Computed values

As3Ga4InSb2 [R3m, #160] was studied in DFT (PBEsol) (remark: doubtful: it relaxed to a cell whose proportions differ from the given one's by over 8%), where its DOS near E_F (about ±0.4 eV) equals 0.041 states/eV per atom.
Within r2SCAN meta-GGA, Ga_{Al} (site 2 of 5) in Al7Co [P2/m, #10] (1 out of 28) is found to have a DOS near E_F (about ±0.4 eV) of 0.426 states/eV per atom.
Pt_{Ir} in IrRu4 [R-3m, #166] (1 out of 7) was studied in HSE06 hybrid DFT, where its DOS near E_F (about ±0.4 eV) equals 0.798 states/eV per atom.
Within DFT (PBEsol), Ag_{Si} in C54 titanium disilicide [Fddd, #70] (1 out of 24) is found to have a DOS near E_F (about ±0.4 eV) of 0.441 states/eV per atom.